Calculated properties

Within r²SCAN, Sc<sub>3</sub>GaO<sub>6</sub> [R-3, rhombohedral] is found to have a bulk over shear modulus of 2.21, a longitudinal sound speed of 8.32 km/s, a transverse sound speed of 4.42 km/s, a mean sound speed of 4.94 km/s, a Debye temperature of 654 K and a minimum lattice thermal conductivity of 1.9 W/(m K).
Within r2SCAN+U, SrCaFe(PO4)2 [P-1] is found to have a quadrupole coupling size (Ca) of 2.35 MHz, a highest NQR line (Ca) of 0.473 MHz, a field gradient Vzz (Fe) of 15.1 ×10²¹ V/m² and a field gradient's asymmetry (Fe) of 0.35.
Within r²SCAN, LaNiAuGe<sub>2</sub> [P4/nmm, tetragonal] is found to have a mean Bader basin volume (La) of 21.0 Å³, a mean Bader basin volume (Ni) of 14.7 Å³, a mean Bader basin volume (Au) of 21.8 Å³ and a mean Bader basin volume (Ge) of 18.1 Å³.
La<sub>4</sub>Ni<sub>3</sub>Pd [Pmm2, orthorhombic] was studied in r²SCAN, where its plasma frequency equals 4.12 eV, its rms Fermi velocity equals 4.55 ×10⁵ m/s, its resistivity times mean free path equals 13.9 ×10⁻¹⁶ Ω m², its lowest plasma frequency equals 3.23 eV, its highest plasma frequency equals 4.70 eV and its resistivity times mean free path along best axis equals 10.7 ×10⁻¹⁶ Ω m².
Mn2FeCr3O8 [R-3m] was studied in HSE, where its calculated band gap equals 3.05 eV.
Within r²SCAN, Bi(TeO3)F [P21/m] is found to have a field gradient Vzz (F) of 10.1 ×10²¹ V/m² and a field gradient's asymmetry (F) of 0.05.
CaWO<sub>4</sub>·2H<sub>2</sub>O [C2/c, monoclinic] was studied in r2SCAN+rVV10 shifted to the HSE06 gap, where its refractive index at long wavelengths equals 1.70, its electronic permittivity equals 2.90, its refractive index at 589 nm equals 1.72, its birefringence at long wavelengths equals 0.017, its birefringence at 589 nm equals 0.019 and its Abbe number equals 47.
Within r²SCAN, Sc<sub>4</sub>Ag<sub>3</sub>Au [P4/mmm, tetragonal] is found to have a resistivity times mean free path along worst axis of 11.8 ×10⁻¹⁶ Ω m².
Within r²SCAN, TlCu<sub>3</sub>Se<sub>2</sub> [C2/m, monoclinic] is found to have a gap slope with pressure of -2.5 meV/GPa, a calculated gap slope with log volume of 0.11 eV, a calculated least direct gap slope with log volume of -0.98 eV and a hydrostatic bulk modulus of 44.7 GPa.
Ag<sub>6</sub>Au<sub>2</sub>Al [C2/m, monoclinic] was studied in r²SCAN, where its states at Fermi level with spin-orbit coupling equals 0.26 per eV per atom.
RuIrGaGe [F-43m, cubic] was studied in r²SCAN, where its states at the Fermi level equals 0.12 per eV per atom.
Within r²SCAN, boron trisulfide (B<sub>2</sub>S<sub>3</sub>) [Cc, monoclinic] is found to have a distance to the next valence band of 0.56 eV.
Within r2SCAN+rVV10, C<sub>12</sub>H<sub>13</sub>N<sub>2</sub>O<sub>8</sub>V [P-1, triclinic] is found to have an electron effective mass of 5.60 electron masses.
Within r2SCAN+rVV10, AuK<sub>3</sub>Te [Cmcm] is found to have a volume of 38.7 Å³ per atom.
CeYBr<sub>6</sub> [C2/m, monoclinic] was studied in r2SCAN+rVV10, where its calculated band gap equals 1.10 eV.
Hf<sub>2</sub>Rh<sub>4</sub>Pd<sub>2</sub>B [I4/mmm, tetragonal] was studied in r²SCAN, where its states at the Fermi level equals 0.52 per eV per atom.